DFT-LDA run on Pt4GeSi3 in R3m finished: density = 13.17 g/cm³, mean distance to the nearest neighbour = 2.482 Å, lattice constant a = 6.916 Å, lattice constant c = 8.556 Å, mean distance from the Pt site to its 13 nearest neighbours = 2.921 Å
optB88-vdW run on AgCu in Pm-3m, cubic finished: bulk modulus = 116 GPa
PBE+D3(BJ) run on HgPCl in R3m finished: volume = 27.3 Å³/atom
optB88-vdW run on trigonal iridium ditelluride finished: density of states within about 0.2 eV of the Fermi level = 0.583 states/eV per atom, mean Fermi velocity = 5.942 10⁵ m/s
DFT (PBE) run on InZnScO4 in R3m, rhombohedral finished: mean electron mass = 0.26 m_e
DFT (PBE) run on MoSeTe, sheet finished: calculated band gap = 1.35 eV
DFT (PBEsol) run on CaMg2Bi2 in P-3m1, +3% uniaxial strain along [0001] finished: calculated smallest direct gap = 0.575 eV
PET-OMat-S+D3(BJ) (machine-learned potential) run on Ga5InAs3P3 in P3m1, trigonal finished: lowest optical phonon at the zone centre (negative if imaginary) = 34.76 cm⁻¹
DFT (PBE) run on ordered Hg0.5Zn0.5S in R3m, rhombohedral, biaxially strained by +3% in the (0001) plane (remark: without LO-TO splitting) finished: top optical phonon = 298 cm-1
CHGNet 0.3.0 (machine-learned potential) run on hexagonal lithium phosphide in P6_3/mmc, hexagonal, biaxially strained by +2% in the (0001) plane (remark: without LO-TO splitting) finished: top optical phonon = 446 cm-1
DFT (PBE) run on Ga2Ti2CeSb in P4mm, tetragonal, at a pressure of 1 GPa finished: net moment = 0.15 μB/atom
DFT (PBEsol) run on AuGa3 in Fm-3m finished: density = 9.656 g/cm³, mean distance to the nearest neighbour = 2.831 Å, lattice constant a = 6.537 Å, shortest distance from Au to another atom = 2.831 Å
DFT (PBEsol) run on Sc2BiAlO6 in R3 finished: volume = 11.8 Å³/atom
DFT (PBEsol) run on sodium peroxide (NaO) in P-62m, hexagonal finished: lowest optical phonon at the zone centre (negative if imaginary) = 148.3 cm⁻¹, mean electronic relative permittivity = 2.506, long-wavelength refractive index (mean over directions) = 1.583, birefringence (extraordinary less ordinary index) = 0.137
DFT-LDA run on β-yttrium disilicate in C2/m, monoclinic finished: hole mass (harmonic mean over directions) = 2.507 m_e
vdW-DF2 run on zirconium nitride bromide (ZrNBr) in Pmmn, orthorhombic, in the ZrNI lattice finished: hole mass (harmonic mean over directions) = 0.971 m_e
DFT-LDA run on CuPt-ordered In0.5Ga0.5P finished: volume = 22.4 Å³/atom
LAK run on ordered SnS0.5Se1.5 in C2, monoclinic finished: calculated band gap = 1.95 eV
DFT (PBEsol) run on Ru2AlKO6 in Imm2, orthorhombic, biaxially strained by +1% in the (001) plane, cell otherwise fixed (remark: doubtful: the average over energy may be far from the value at the Fermi level itself, and can even change the other way) finished: density of states within about 0.2 eV of the Fermi level = 0.657 states/eV per atom
DFT (PBEsol) run on SnPb3 in C2/m, monoclinic finished: lowest optical phonon at the zone centre (negative if imaginary) = 22.58 cm⁻¹
PBE+U run on Bi2Mn2O7 in C2/m finished: calculated gap between filled and empty bands at the mesh's k-points, which can be wider than the band gap (0 if under 0.1 eV) = 0.00 eV
DFT (PBEsol) run on TiNb4CN4 in C2/m finished: energy of formation = -1.26 eV/atom
SevenNet-l3i5 (machine-learned potential) run on double perovskite BiCuCs2Cl6, at a pressure of 8 GPa finished: volume = 25.1 Å³/atom
PBE+D3(BJ) run on AgInNCl in R3m finished: volume = 17.4 Å³/atom